tetragonal Al4CuCo2Ru in I4/mmm, #139 | PET-OMat-S (machine-learned potential) (remark: without LO-TO splitting) | highest-frequency Γ mode without LO–TO splitting: 374 cm⁻¹
tetragonal Zn4PtHf5 in P4/mmm, #123 | PET-OMat-S (machine-learned potential) (remark: without LO-TO splitting) | highest-frequency Γ mode without LO–TO splitting: 165 cm⁻¹
tetragonal Pt3Co in I4/mmm, #139 | MACE-MPA-0 (machine-learned potential) (remark: without LO-TO splitting) | highest-frequency Γ mode without LO–TO splitting: 181 cm⁻¹
monoclinic TiBaS4 in C2/c, #15 | PBEsol (remark: without LO-TO splitting) | highest-frequency Γ mode without LO–TO splitting: 501 cm⁻¹
tetragonal ZnPt2Fe in P4/mmm, #123 | SevenNet-0 (machine-learned potential) (remark: without LO-TO splitting) | highest-frequency Γ mode without LO–TO splitting: 220 cm⁻¹
rhombohedral InSbO3 in R-3, #148 | MACE-MPA-0+D3(BJ) (machine-learned potential) (remark: without LO-TO splitting) | highest-frequency Γ mode without LO–TO splitting: 671 cm⁻¹
orthorhombic ZrHf2N in Cmmm, #65 | PBEsol (remark: without LO-TO splitting) | highest-frequency Γ mode without LO–TO splitting: 633 cm⁻¹
orthorhombic Zn5VHf6 in Cmmm, #65 | PBEsol (remark: without LO-TO splitting) | highest-frequency Γ mode without LO–TO splitting: 200 cm⁻¹
trigonal SnPbMgSe3 in P3m1, #156 | PBEsol (remark: without LO-TO splitting) | highest-frequency Γ mode without LO–TO splitting: 226 cm⁻¹
monoclinic BiPd2Ca2 in C2/c, #15 | PBEsol (remark: without LO-TO splitting) | highest-frequency Γ mode without LO–TO splitting: 193 cm⁻¹
cubic IrCaP in P2_13, #198 | PET-MAD-S 1.6 (machine-learned potential) (remark: without LO-TO splitting) | highest-frequency Γ mode without LO–TO splitting: 437 cm⁻¹
monoclinic PdIrSi2 in P2_1/m, #11 | PBEsol (remark: without LO-TO splitting) | highest-frequency Γ mode without LO–TO splitting: 425 cm⁻¹
Y3Rh2NiIn3 in P-62m | PBEsol (remark: without LO-TO splitting) | highest-frequency Γ mode without LO–TO splitting: 204 cm⁻¹
monoclinic Sn4Ni2Ca3 in C2/m, #12 | MACE-MPA-0 (machine-learned potential) (remark: without LO-TO splitting) | highest-frequency Γ mode without LO–TO splitting: 190 cm⁻¹
Y5IrZn4 in P4/mmm | PBEsol (remark: without LO-TO splitting) | highest-frequency Γ mode without LO–TO splitting: 199 cm⁻¹
orthorhombic Al2In3P4As in Imm2, #44 | PBEsol (remark: without LO-TO splitting) | highest-frequency Γ mode without LO–TO splitting: 416 cm⁻¹
tetragonal ZnAuFe in P4/nmm, #129 | PBEsol (remark: without LO-TO splitting) | highest-frequency Γ mode without LO–TO splitting: 275 cm⁻¹
orthorhombic Al2PdPt2Zr3Mg in Amm2, #38 | PBEsol (remark: without LO-TO splitting) | highest-frequency Γ mode without LO–TO splitting: 326 cm⁻¹
cubic ZnCoRhTa in F-43m, #216 | PET-OMat-S (machine-learned potential) (remark: without LO-TO splitting) | highest-frequency Γ mode without LO–TO splitting: 202 cm⁻¹
hexagonal Al3PdCa3Ge2 in P-62m, #189 | PBEsol (remark: without LO-TO splitting) | highest-frequency Γ mode without LO–TO splitting: 313 cm⁻¹
tetragonal Ag2SiAs2 in I-42d, #122 | PBEsol (remark: without LO-TO splitting) | highest-frequency Γ mode without LO–TO splitting: 412 cm⁻¹
tetragonal Al2Fe3Ti in P4/mmm, #123 | PET-OMat-S (machine-learned potential) (remark: without LO-TO splitting) | highest-frequency Γ mode without LO–TO splitting: 337 cm⁻¹
monoclinic Ti4CN3 in P2/c, #13 | PBEsol (remark: without LO-TO splitting) | highest-frequency Γ mode without LO–TO splitting: 688 cm⁻¹
tetragonal NbTa2O6 in P4_2/mnm, #136 | MACE-MPA-0 (machine-learned potential) (remark: without LO-TO splitting) | highest-frequency Γ mode without LO–TO splitting: 685 cm⁻¹